Simulation summary

| crystal | symmetry | case | theory | remark | result |
|---|---|---|---|---|---|
| H3O⁺-mediated Al–N bond hydrolysis in Al(OH)2(H2O)–NHAl(OH)2(H2O) (AlN cluster model) in aqueous solution | - | 3 additional explicit water molecules, 1 M etchant, hydrolysis | LC-ωPBE-D3(BJ)/SMD//B3LYP-D4 | this method missed its lab check; includes the metal's uptake of water; the metal may hold too few waters; forms with a further bridge, which can be much lower, were left out | free energy of the pre-reaction complex with respect to the isolated reactants at 25 °C -24.4 kJ/mol; activation free energy ΔG‡ for breaking the Al-N bond at 25 °C (referenced to infinitely separated reactants) 40.2 kJ/mol; ΔGPC relative to isolated reactants (T = 25 °C) -57.9 kJ/mol |
| tantalum metal (Ta) | Im-3m, #229 | O interstitial (O_i), ground-state configuration, O adjacent to 6 Ta | r2SCAN | - | minimum O-Ta distance 2.03 Å; separation of the oxygen atom from the closest ideal O-neighboring tantalum lattice site 1.65 Å |
| polar orthorhombic Hf0.5Zr0.5O2 (space group 29) with cation-site Ga at 12.5% and compensating O vacancies on 3.12% of the O sublattice | - | film orientation (111), 0% biaxial strain, Hf14Zr14Ga4O62 simulation cell, one quasi-random structure | HSE06 on r2SCAN+rVV10 geometries | not checked against measurements | calculated energy band gap (counting any defect levels) 5.42 eV |
| the Σ53 (720)[001] symmetric tilt grain boundary in fcc Ir | - | - | RPBE | the same calculation in r2SCAN missed its lab check | γGB 1.816 J/m2 |
| gaseous CI2 | - | name: diiodomethylene | r2SCAN-D4//ωB97X-D3(BJ) | not checked against measurements | EA (vertical) 1.98 eV; adiabatic electron affinity (EA_a) 2.36 eV; anion VDE 2.45 eV |
| EtOH adsorbed on β-Si3N4(0001) with 6.0 OH and 6.0 NH per nm² | - | associative (non-dissociative) adsorption at 0.67 nm⁻² | r2SCAN+rVV10 | the surface is metastable, as it has a lower form | net QTAIM charge of the adsorbate 0.04 e; adsorption-induced vacuum level shift -0.70 eV |
| bare C54-TiSi2(001) | - | HfCl4 adsorbed on a full inhibitor layer of bis(dimethylamino)dimethylsilane (bound by SiMe2(NMe2)2 → SiC4H12N* + C2H6N*; 1.3 per nm²), 1.57 nm² cell | r2SCAN+rVV10 | it binds more strongly between the inhibitors; the slab has a lower form | closest approach of the molecule's Hf to any inhibitor C atom 2.64 Å; d_min(Cl_molecule–Ti_surface) 2.71 Å; z(Hf, precursor) − z(top heavy atom, undisturbed layer) 1.5 Å |
| hafnium mononitride (HfN) | Fm-3m, #225 | Ta atom occupying a Hf lattice site (TaHf) | RPBE on r2SCAN geometries | not checked against measurements | solution energy of Ta relative to bulk Ta and bulk Hf 1.57 eV |
| α-aluminum oxide | R-3c, #167 | vacancy on the Al sublattice neighboring a Si atom occupying an Al lattice site (VAl–SiAl), charge -1, spin 1/2, about C1 symmetry, nucleus: O with 4 Al at 1.86 to 2.01 Å, 2.5 Å from the atom with the most spin | HSE06 | - | ¹⁷O isotropic hyperfine coupling constant -15.7 MHz; anisotropic ¹⁷O hyperfine coupling constant b (A∥ = a + 2b) -17.8 MHz; ¹⁷O NQCC -1.27 MHz; EFG asymmetry (Vxx − Vyy)/Vzz 0.75; Voronoi spin population of the atom 0.099 electrons; s-orbital spin population in the atom's PAW sphere 0.003 electrons |
| diamond-cubic germanium | Fd-3m, #227 | substitutional Co atom (CoGe), most favourable atomic arrangement for each defect charge | r2SCAN | - | relaxation volume for q = -1, EF at the VBM -5.8 Å^3; defect relaxation volume in charge state -1 at EF = E_CBM -13.3 Å^3; dΔE_f/dε for (001) in-plane biaxial strain (positive in tension), q = -1, εF = 0 at the VBM 34 meV/%; strain sensitivity of the defect formation energy under [110] uniaxial tensile stress, signed minimum over orientations (q = -1, Fermi level at VBM) 17 meV/%; upper limit over orientations of the formation energy vs. tensile strain slope, uniaxial stress along [110], charge -1, Fermi energy at the valence band edge 17 meV/% |
| CH2N(a) → HCN(a) + H(a) on the Si-terminated (112) face of the tetragonal polymorph of MoSi2 | - | - | harmonic transition-state theory on rev-vdW-DF2 | this method missed its lab check on barriers; the surface itself rearranges; the barrier may be too low, as DFT didn't follow the whole path | log₁₀(k_−1/s⁻¹), reverse step, per site with θ = 1 for each reacting adsorbate, T = 300 °C 2.8 |
| amorphous HfO2 on an amorphous SiO2 substrate | - | O atom (bonded to 3 Hf at 2.00 to 2.20 Å; 3.5 Å from the defect's centre; 4.3 Å into the amorphous HfO2 from the interface) at interstitial H (charge -1; 3.0 Å into the amorphous HfO2 from the interface) in a stack | r2SCAN ΔSCF on HSE06 geometries | atoms' shifts narrowly missed their lab check; one small model of the interface | ΔBE (O 1s, same atom, with defect minus without) -0.14 eV |
| the reaction Al(CH3)2Cl2* → Al(CH3)Cl2* + CH3* on Al/Sc-terminated Al3Sc(111) | - | - | harmonic transition-state theory on RPBE//rev-vdW-DF2 | a lower path, on which other bonds change too, may exist; only an estimate, as no saddle converged | log10 of the forward rate coefficient in s⁻¹ at 200 °C -1.2; log10 of the forward rate coefficient in s⁻¹ at 300 °C 0.9; log10 of the forward rate coefficient in s⁻¹ at 400 °C 2.5; log₁₀(k_−1/s⁻¹), reverse step, per site with θ = 1 for each reacting adsorbate, T = 300 °C 0.8 |
| antipolar orthorhombic (Pbca) Hf0.5Zr0.5O2 doped with 6.25 cat.% Dy, charge-compensated by oxygen vacancies on 1.56% of the O sites | - | unstressed, disorder represented by a single Hf15Zr15Dy2O63 quasirandom cell | LDA | not checked against measurements | shortest pseudocubic lattice parameter 4.985 Å; intermediate pseudocubic lattice constant 5.044 Å; largest of the three pseudocubic cell lengths 5.206 Å |
| a-InGaZnO (In:Ga:Zn = 1:1:2) | - | Ga atom (bonded to 5 O; 2.29 Å from the defect) at interstitial H (charge -1; as a hydroxyl; nearest metals Ga at 2.3 Å, Zn at 2.4 Å, Zn at 2.5 Å, Zn at 2.5 Å and In at 3.1 Å) | LAK on r2SCAN geometries | such values missed their lab check; a learned potential made the glass; it may ionize in a larger cell; metals trap two of the electrons, and in HSE06 such forms are almost never as stable as charge +1; the sign means little, as η is near 1 | gallium-71 quadrupolar coupling C_Q -14.7 MHz |
| reactant complex of the gas-phase reaction Hf(N(CH3)2)3Cp + SiH3NHSiH3 → Hf(N(SiH3)2)(N(CH3)2)3 + CpH | - | singlet; second reactant: a molecular model of an imide bridge; surface modeled: silicon nitride | PW6B95-D3(BJ)//ωB97X-D3(BJ) | not checked against measurements | 298 K enthalpy referenced to the isolated reactants -34.4 kJ/mol |